- Nb2CoSb (P21/m): DFT-LDA calculated band gap 0.0 eV
- Co (Cmcm), spin polarization neglected: HSE12 calculated band gap 0.0 eV [expt.: Co (P63/mmc): band gap = 0 eV (a metal, no gap)]